DFT results

crystal & case & method & remark & vertical emission energy for radiative capture of an electron by the defect in charge state 0 [eV] & vertical photoionization energy for electron emission from charge state -1 [eV] & vertical emission energy for radiative hole capture at charge state -1 [eV] & vertical absorption energy for exciting a valence band electron to the defect at charge 0 [eV] \\
\hline
low quartz (SiO₂) & P_Si–Sn_Si center, total spin moment of 1 μB in the 0 charge state and 0 μB in the -1 charge state, with a metastable structure in the 0 charge state & r2SCAN & such energies were too low in their lab check & 0.72 & 4.00 & 2.60 & 5.89 \\